W7MoSe16 (space group P-6m2), at 600 K by r²SCAN+rVV10 → 50% thermal conductivity accumulation frequency 60 cm⁻¹, 90% thermal conductivity accumulation frequency 104 cm⁻¹
Ca4In2N (space group I41/amd), electrons by HSE06 + spin-orbit coupling → thermopower S with 1e+18 carriers/cm³ at 900 K 22 μV K⁻¹, thermopower S with 1e+19 carriers/cm³ at 900 K 22 μV K⁻¹, thermopower S with 1e+20 carriers/cm³ at 900 K 22 μV K⁻¹, thermopower S with 1e+21 carriers/cm³ at 900 K 25 μV K⁻¹
Au2 O10 Se3 (space group Cmc2_1) by r²SCAN+rVV10 → isochoric specific heat capacity (298 K) 0.348 kJ/(kg K)
Ca2P2O7·2H2O (space group P-1) by r2SCAN meta-GGA → vibrational frequency with the highest IR intensity 3441 cm⁻¹, absolute infrared intensity of the most intense band 1552 km/mol, sum of IR intensities 12959 km/mol, maximum polar-mode LO frequency ωLO 3493 cm⁻¹
Al7Te10 (space group R32) by r²SCAN+rVV10 → closest Al–Te contact distance 2.56 Å, nearest-neighbour Al–Al distance 2.58 Å
B1 La3 O9 W1 (space group P6_3), holes in the valence band by HSE06 + spin-orbit coupling (remark: The holes are so heavy that they may hop rather than move in bands, which the calculation assumes) → thermopower S with 1e+18 carriers/cm³ at 600 K 838 μV K⁻¹, thermopower S with 1e+19 carriers/cm³ at 600 K 640 μV K⁻¹, thermopower S with 1e+20 carriers/cm³ at 600 K 441 μV K⁻¹, thermopower S with 1e+21 carriers/cm³ at 600 K 241 μV K⁻¹
Sc3TaO7 (space group Cmcm) by r2SCAN meta-GGA → energy above the ground-state hull 108 meV atom⁻¹, cohesive energy Ec 7.17 eV/atom, crystal density 5.64 g/cc, ΔHf (incl. SOC) -3.544 eV/atom
Ni3 O8 Zn2 (space group P6_3mc), T/K = 300 by r²SCAN+U → lattice heat conductivity 14 W/(m·K), monoisotopic lattice thermal conductivity 15 W/(m·K), lattice thermal conductivity of a polycrystal with 100 nm grains 7.8 W/(m·K), lattice heat diffusivity 4.7 mm²/s, constant-volume heat capacity 3.02 MJ/(m³ K), heat-capacity-weighted mean anharmonic linewidth relative to frequency (%) 0.84